Calculated properties

With r2SCAN, we obtain for the MgV2B6 (10-11) surface (space group R-3m) a γ_surf of 2.8 J/m2.

With r2SCAN, we obtain for the ScGa2RhO6 (10-10) surface (space group P-3m1) a γ_surf of 1.5 J/m2.

Calculations on the MnSnO3 (110) surface (space group Pnma) with r2SCAN+U yield a γ_surf of 1.3 J/m2.

With r2SCAN, we obtain for the (011) surface of Nb19Ge5 (space group Pmmm) a γ_surf of 2.2 J/m2.

Calculations on the Cu2Be13Te14 (010) surface (space group Pm) with r2SCAN (remark: may be polar) yield a γ_surf of 0.4 J/m2.

With r2SCAN, we obtain for the SiC (410) surface (space group Pbca) a γ_surf of 2.5 J/m2. In the lab, SiC (hexagonal, P63mc) shows a mean surface energy of 3 J/m².

Calculations on the Li2NiIr2Zn (100) surface (space group Amm2) (no spin) with r2SCAN yield a γ_surf of 1.2 J/m2.

With r2SCAN+rVV10, we obtain for the BeSi7B55As7 (010) surface (space group P1) (remark: may be polar) a γ_surf of 3.0 J/m2.

Calculations on the (101) surface of Ca2Pd2Sn (space group C2/c) with r2SCAN yield a γ_surf of 0.8 J/m2.

With r2SCAN+rVV10, we obtain for the (20-3) surface of RuN3Cl2 (space group C2/m) a γ_surf of 0.1 J/m2.

Calculations on the (110) surface of Ag2PdWS4 (space group P-42m) with r2SCAN (remark: may be polar) yield a γ_surf of 0.4 J/m2.

With r2SCAN, we obtain for the Fe3Ni (321) surface (space group Pm-3n) a γ_surf of 2.4 J/m2.

With r2SCAN, we obtain for the CaZr2Ge2O6(BO3)2 (10-17) surface (space group R-3) a γ_surf of 1.1 J/m2.

With r2SCAN, we obtain for the Hg2CdS3 (112) surface (space group C2) a γ_surf of 0.3 J/m2.

With PBEsol, we obtain for the Os4AlSi3 (100) surface (space group Im-3m) a γ_surf of 2.6 J/m2.

With r2SCAN, we obtain for the Na4Au2O (101) surface (space group P4/nmm) a γ_surf of 0.4 J/m2.